First-principles data

Within r2SCAN + harmonic transition-state theory, H hopping between interstitial positions in trinickel aluminide (Pm3̄m) (no tunneling, under 1 bar of H2, as if the solution stayed dilute and no compound formed) (remark: not checked against measurements; run without spin, though r2SCAN would give the crystal moments; beyond the dilute limit, so only a formal value) is found to have a log10 of the permeability in atoms/(m s) (100 °C) of 10.0, a log10 of the permeability in atoms/(m s) (400 °C) of 14.4 and a log10 of the permeability in atoms/(m s) (800 °C) of 16.4.

Within r2SCAN+rVV10 + harmonic transition-state theory on rescaled r2SCAN geometries and vibrations, F migration by the interstitial mechanism in Ru (P63/mmc) (in the fastest direction, along [001], under 1 bar of F2, as if the solution stayed dilute and no compound formed) (remark: not checked against measurements; reaching this path from the most stable site may cost more) is found to have a log10 of the permeability in atoms/(m s) (100 °C) of -32.6, a log10 of the permeability in atoms/(m s) (400 °C) of -10.2 and a log10 of the permeability in atoms/(m s) (800 °C) of 0.2.

B hopping between interstitial positions in copper dialuminide (I4/mcm) (in the fastest direction, along [001], under 1 bar each of B2H6 and H2, as if the solution stayed dilute and no compound formed) was studied in PBEsol + harmonic transition-state theory on rescaled r2SCAN geometries and vibrations (remark: not checked against measurements), where its log10 of the permeability in atoms/(m s) (100 °C) equals 10.0 and its log10 of the permeability in atoms/(m s) (400 °C) equals 17.8.

F migration by the interstitial mechanism in Ru2Al3 (I4/mmm) (in the fastest direction, within the (001) plane, under 1 bar of F2, as if the solution stayed dilute and no compound formed) was studied in r2SCAN + harmonic transition-state theory (remark: not checked against measurements; the barrier differs much at the rougher settings that chose the path), where its log10 of the permeability in atoms/(m s) (800 °C) equals 16.4.

H hopping between interstitial positions in niobium(IV) carbide (Fm3̄m) (no tunneling, under 1 bar of H2, as if the solution stayed dilute and no compound formed) was studied in r2SCAN + harmonic transition-state theory (remark: not checked against measurements; the defect's cell may have distorted, which slightly raises its energy; the barrier differs much at the rougher settings that chose the path), where its log10 of the permeability in atoms/(m s) (100 °C) equals -13.5, its log10 of the permeability in atoms/(m s) (400 °C) equals 1.2 and its log10 of the permeability in atoms/(m s) (800 °C) equals 8.2.

Within RPBE + harmonic transition-state theory on rescaled r2SCAN geometries and vibrations, F hopping between interstitial positions in purple gold (Fm3̄m) (under 1 bar each of HF and H2, as if the solution stayed dilute and no compound formed) (remark: not checked against measurements; the barrier differs much at the rougher settings that chose the path; in at least one functional the barrier is too small to resolve) is found to have a log10 of the permeability in atoms/(m s) (100 °C) of 2.6, a log10 of the permeability in atoms/(m s) (400 °C) of 9.6 and a log10 of the permeability in atoms/(m s) (800 °C) of 13.0.

F hopping between interstitial positions in palladium silicide (P6̄2m) (in the fastest direction, along [001], under 1 bar each of HF and H2, as if the solution stayed dilute and no compound formed) was studied in r2SCAN+rVV10 + harmonic transition-state theory on rescaled r2SCAN geometries and vibrations (remark: not checked against measurements), where its log10 of the permeability in atoms/(m s) (100 °C) equals -20.9, its log10 of the permeability in atoms/(m s) (400 °C) equals -3.6 and its log10 of the permeability in atoms/(m s) (800 °C) equals 4.5.

Within RPBE + harmonic transition-state theory on rescaled r2SCAN geometries and vibrations, H hopping between interstitial positions in titanium trialuminide (I4/mmm) (no tunneling, in the fastest direction, within the (001) plane, under 1 bar of H2, as if the solution stayed dilute and no compound formed) (remark: not checked against measurements) is found to have a log10 of the permeability in atoms/(m s) (100 °C) of 9.5, a log10 of the permeability in atoms/(m s) (400 °C) of 13.9 and a log10 of the permeability in atoms/(m s) (800 °C) of 15.9.

Within r2SCAN+rVV10 + harmonic transition-state theory on rescaled r2SCAN geometries and vibrations, F hopping between interstitial positions in OsAl (Pm3̄m) (under 1 bar of F2, as if the solution stayed dilute and no compound formed) (remark: not checked against measurements) is found to have a log10 of the permeability in atoms/(m s) (100 °C) of -2.8, a log10 of the permeability in atoms/(m s) (400 °C) of 6.6 and a log10 of the permeability in atoms/(m s) (800 °C) of 11.0.

Within r2SCAN+rVV10 + harmonic transition-state theory on rescaled r2SCAN geometries and vibrations, O migration by the interstitial mechanism in TiAlN2 (I41/amd) (at rest O takes a site of N and pushes that atom out, in the fastest direction, within the (001) plane, under 1 bar each of H2O and H2, as if the solution stayed dilute and no compound formed) (remark: not checked against measurements) is found to have a log10 of the permeability in atoms/(m s) (100 °C) of -49.7, a log10 of the permeability in atoms/(m s) (400 °C) of -18.7 and a log10 of the permeability in atoms/(m s) (800 °C) of -4.2.

I migration by the interstitial mechanism in Al3Sc (Pm-3m) (at rest I takes a site of Al and pushes that atom out, under 1 bar of I2, as if the solution stayed dilute and no compound formed) was studied in r2SCAN + harmonic transition-state theory (remark: not checked against measurements; the small cell strains the interstitial, raising its energy; the small cell strains the saddle, raising its energy), where its log10 of the permeability in atoms/(m s) (100 °C) equals -75.9, its log10 of the permeability in atoms/(m s) (400 °C) equals -34.3 and its log10 of the permeability in atoms/(m s) (800 °C) equals -14.9.

C hopping between interstitial positions in titanium disilicide (Fddd) (with a the shortest axis and c the longest, in the fastest direction, along [100], under 1 bar each of CH4 and H2, as if the solution stayed dilute and no compound formed) was studied in r2SCAN+rVV10 + harmonic transition-state theory on rescaled r2SCAN geometries and vibrations (remark: not checked against measurements), where its log10 of the permeability in atoms/(m s) (100 °C) equals -24.0, its log10 of the permeability in atoms/(m s) (400 °C) equals -1.0 and its log10 of the permeability in atoms/(m s) (800 °C) equals 9.9.

F migration by the interstitial mechanism in Co (Fm-3m) (ferromagnetic, under 1 bar each of HF and H2, as if the solution stayed dilute and no compound formed) was studied in RPBE + harmonic transition-state theory (remark: not checked against measurements), where its log10 of the permeability in atoms/(m s) (100 °C) equals -43.9, its log10 of the permeability in atoms/(m s) (400 °C) equals -16.3 and its log10 of the permeability in atoms/(m s) (800 °C) equals -3.5.

Within r2SCAN+rVV10 + harmonic transition-state theory on rescaled r2SCAN geometries and vibrations, B hopping between interstitial positions in rhodium aluminide (Pm3̄m) (under 1 bar each of B2H6 and H2, as if the solution stayed dilute and no compound formed) (remark: not checked against measurements) is found to have a log10 of the permeability in atoms/(m s) (100 °C) of -35.1, a log10 of the permeability in atoms/(m s) (400 °C) of -7.1 and a log10 of the permeability in atoms/(m s) (800 °C) of 6.0.

C hopping between interstitial positions in dinickel silicide (Pnma) (in the fastest direction, along [010], under 1 bar each of CH4 and H2, as if the solution stayed dilute and no compound formed) was studied in RPBE + harmonic transition-state theory on rescaled r2SCAN geometries and vibrations (remark: not checked against measurements), where its log10 of the permeability in atoms/(m s) (100 °C) equals -33.5, its log10 of the permeability in atoms/(m s) (400 °C) equals -6.4 and its log10 of the permeability in atoms/(m s) (800 °C) equals 6.5.

Within r2SCAN + harmonic transition-state theory, H hopping between interstitial positions in niobium metal (Im3̄m) (no tunneling, under 1 bar of H2, as if the solution stayed dilute and no compound formed) (remark: this method missed its lab check on activation energies; rough, as the barrier is comparable to kT; beyond the dilute limit, so only a formal value) is found to have a log10 of the permeability in atoms/(m s) (100 °C) of 23.4, a log10 of the permeability in atoms/(m s) (400 °C) of 21.5 and a log10 of the permeability in atoms/(m s) (800 °C) of 20.7.

Within r2SCAN+rVV10 + harmonic transition-state theory on rescaled r2SCAN geometries and vibrations, H hopping between interstitial positions in trinickel silicide (Pm3̄m) (no tunneling, under 1 bar of H2, as if the solution stayed dilute and no compound formed) (remark: not checked against measurements; beyond the dilute limit, so only a formal value) is found to have a log10 of the permeability in atoms/(m s) (100 °C) of 2.8.

H migration by the interstitial mechanism in Mo (Im-3m) (no tunneling, under 1 bar of H2, as if the solution stayed dilute and no compound formed) was studied in r2SCAN + harmonic transition-state theory (remark: this method missed its lab check on activation energies), where its log10 of the permeability in atoms/(m s) (100 °C) equals 8.1, its log10 of the permeability in atoms/(m s) (400 °C) equals 13.0 and its log10 of the permeability in atoms/(m s) (800 °C) equals 15.3.

F hopping between interstitial positions in nickel (Fm3̄m) (ferromagnetic, under 1 bar each of HF and H2, as if the solution stayed dilute and no compound formed) was studied in r2SCAN + harmonic transition-state theory on rescaled RPBE geometries and vibrations (remark: not checked against measurements; this functional tends to overestimate metals' moments), where its log10 of the permeability in atoms/(m s) (100 °C) equals -44.2, its log10 of the permeability in atoms/(m s) (400 °C) equals -16.5 and its log10 of the permeability in atoms/(m s) (800 °C) equals -3.6.

Within r2SCAN + harmonic transition-state theory, Cl hopping between interstitial positions in tantalum mononitride (P6̄2m) (at rest Cl takes a site of N and pushes that atom out, in the fastest direction, nearly isotropic, under 1 bar of Cl2, as if the solution stayed dilute and no compound formed) (remark: not checked against measurements; the small cell strains the interstitial, raising its energy; the small cell strains the saddle, raising its energy; one saddle of the network is mostly a move of host atoms, with an assumed prefactor; a lower path may have been missed) is found to have a log10 of the permeability in atoms/(m s) (100 °C) of -129.3, a log10 of the permeability in atoms/(m s) (400 °C) of -63.7 and a log10 of the permeability in atoms/(m s) (800 °C) of -33.2.

C hopping between interstitial positions in metallic rhodium (Fm3̄m) (under 1 bar each of CH4 and H2, as if the solution stayed dilute and no compound formed) was studied in r2SCAN + harmonic transition-state theory (remark: this method missed its lab check on diffusivities), where its log10 of the permeability in atoms/(m s) (100 °C) equals -20.1, its log10 of the permeability in atoms/(m s) (400 °C) equals 1.3 and its log10 of the permeability in atoms/(m s) (800 °C) equals 11.5.

Cl hopping between interstitial positions in platinum (Fm3̄m) (under 1 bar of Cl2, as if the solution stayed dilute and no compound formed) was studied in RPBE + harmonic transition-state theory on rescaled r2SCAN geometries and vibrations (remark: not checked against measurements; run without spin, though r2SCAN would give the crystal moments; the small cell strains the interstitial, raising its energy; the small cell strains the saddle, raising its energy), where its log10 of the permeability in atoms/(m s) (100 °C) equals -66.5, its log10 of the permeability in atoms/(m s) (400 °C) equals -29.0 and its log10 of the permeability in atoms/(m s) (800 °C) equals -11.5.

Within r2SCAN + harmonic transition-state theory, O hopping between interstitial positions in tantalum metal (Im3̄m) (under 1 bar each of H2O and H2, as if the solution stayed dilute and no compound formed) (remark: this method missed its lab check on diffusivities; beyond the dilute limit, so only a formal value) is found to have a log10 of the permeability in atoms/(m s) (100 °C) of 31.3, a log10 of the permeability in atoms/(m s) (400 °C) of 26.4 and a log10 of the permeability in atoms/(m s) (800 °C) of 24.3.

Within r2SCAN + harmonic transition-state theory, O hopping between interstitial positions in iridium (Fm3̄m) (under 1 bar of O2, as if the solution stayed dilute and no compound formed) (remark: this method missed its lab check on diffusivities) is found to have a log10 of the permeability in atoms/(m s) (100 °C) of -46.8, a log10 of the permeability in atoms/(m s) (400 °C) of -18.0 and a log10 of the permeability in atoms/(m s) (800 °C) of -4.5.